| Crystal | experiment | Method | Remark | Result |
|---|---|---|---|---|
| Sn in contact with CdZnTe2 (001) | - | r2SCAN with HSE06 band edges | this method failed a lab check: a barrier's change between two contacts on one III–V crystal; this method failed a lab check: a barrier's change between two nitrides or other such compounds on Si or Ge | electron barrier 0.63 eV; hole barrier 0.85 eV |
| cubic LaS (100)/rock-salt CdO (100) interface | - | r2SCAN+rVV10 with HSE06 band edges | this method failed a lab check: a barrier's change between two metals on one substrate | electron barrier -1.17 eV; hole barrier 2.05 eV |
| GaN channel with an a-Sc0.6Tm0.4O1.09N0.27 dielectric | - | r2SCAN with hybrid band edges | a learned potential made the glass; this method failed a lab check: barrier for electrons; 4f levels left out | electron barrier 1.417 eV |
| hexagonal HfB2 (11-20)/triclinic HfZrO4 (101) [baddeleyite (-101)] interface | - | r2SCAN+rVV10 with HSE06 band edges | this method failed a lab check: a barrier's change between two metals on one substrate | electron barrier 1.19 eV; hole barrier 4.18 eV |
| orthorhombic W2C (010)/perovskite GdGaO3 (110) interface | - | r2SCAN+rVV10 with HSE06 band edges | this method failed a lab check: a barrier's change between two metals on one substrate; 4f levels left out | electron barrier 1.76 eV; hole barrier 4.07 eV |
| TiPt8 on Ga2AsP(110) | - | r2SCAN with HSE06 band edges | this method failed its lab check | electron barrier 0.95 eV; hole barrier 0.86 eV |
| fluorite-type PtIn2 (110)/TiO2 (110) [P42/mnm] interface | - | r2SCAN+rVV10 with HSE06 band edges | this method failed a lab check: a barrier's change between two metals on one substrate | electron barrier 0.46 eV; hole barrier 2.91 eV |
| monolayer WS2/Ag (100) | - | r2SCAN+rVV10 with HSE06 band edges | this method failed a lab check: a barrier's change between two contacts, against spectra | electron barrier 0.508 eV; hole barrier 1.558 eV |
| Cmcm ScGe2(021) on Pnma Sn2S3(101) | - | r2SCAN+rVV10 with HSE06 band edges | this method failed a lab check: a barrier's change between two metals on one substrate | electron barrier 0.64 eV; hole barrier 0.58 eV |
| ZrRh3 in contact with Cd2SeTe (110) | - | r2SCAN with HSE06 band edges | this method failed its lab check | electron barrier -0.25 eV; hole barrier 1.35 eV |
| In in contact with AlSb (110) | - | r2SCAN with HSE06 band edges | this method failed a lab check: a barrier's change between two contacts on one III–V crystal; this method failed a lab check: a barrier's change between two nitrides or other such compounds on Si or Ge | electron barrier 1.16 eV; hole barrier 0.41 eV |
| V3Ge on AlGaN2(0001) | - | r2SCAN with HSE06 band edges | this method failed its lab check | electron barrier 1.31 eV; hole barrier 2.87 eV |
| Pd3Sn in contact with 6H-SiC (0001) | - | r2SCAN with HSE06 band edges | this method failed its lab check | electron barrier 1.21 eV; hole barrier 1.70 eV |
| fcc Pt (111)/tetragonal SnO2 (101) interface | - | r2SCAN+rVV10 with HSE06 band edges | this method failed a lab check: a barrier's change between two metals on one substrate | electron barrier 0.55 eV; hole barrier 2.30 eV |
| Eu in contact with InAs (001) | - | r2SCAN with HSE06 band edges | this method failed a lab check: a barrier's change between two contacts on one III–V crystal; this method failed a lab check: a barrier's change between two nitrides or other such compounds on Si or Ge | electron barrier -0.78 eV; hole barrier 1.03 eV |
| tetragonal Ta5Si3 (211)/orthorhombic BaBr2 (100) interface | - | r2SCAN+rVV10 with HSE06 band edges | this method failed a lab check: a barrier's change between two metals on one substrate | electron barrier 1.68 eV; hole barrier 3.51 eV |
| fcc Cu (111)/monoclinic Y2SiO5 (20-1) interface | - | r2SCAN+rVV10 with HSE06 band edges | this method failed a lab check: a barrier's change between two metals on one substrate | electron barrier 2.58 eV; hole barrier 3.98 eV |
| NiSi2 on 4H-SiC(000-1) | NiSi2 on SiC (6H): Schottky barrier for electrons = 0.4 eV (300 K, n-type, I-V) | r2SCAN with HSE06 band edges | this method failed its lab check | electron barrier 1.27 eV; hole barrier 1.87 eV |
| B20 PdGa (111)/monoclinic Y2SiO5 (10-1) interface | - | r2SCAN+rVV10 with HSE06 band edges | this method failed a lab check: a barrier's change between two metals on one substrate | electron barrier 2.07 eV; hole barrier 4.49 eV |
| Fd-3m YPt2(110) on Pn-3m Cu2O(110) | - | r2SCAN+rVV10 with HSE06 band edges | this method failed a lab check: a barrier's change between two metals on one substrate | electron barrier 0.46 eV; hole barrier 1.50 eV |
| IrSn2 in contact with InGaAs2 (110) | - | r2SCAN with HSE06 band edges | this method failed its lab check | electron barrier 0.16 eV; hole barrier 0.35 eV |
| marcasite-type CuSe2 (010)/cubic InP (110) interface | - | r2SCAN+rVV10 with HSE06 band edges | this method failed a lab check: a barrier's change between two metals on one substrate | electron barrier 0.63 eV; hole barrier 0.75 eV |
| HfSi in contact with AlSb (001) | - | r2SCAN with HSE06 band edges | this method failed a lab check: a barrier's change between two contacts on one III–V crystal; this method failed a lab check: a barrier's change between two nitrides or other such compounds on Si or Ge | electron barrier 1.06 eV; hole barrier 0.51 eV |
| MnCu2Al on AlSb(001) | - | r2SCAN with HSE06 band edges | this method failed its lab check | electron barrier 0.95 eV; hole barrier 0.62 eV |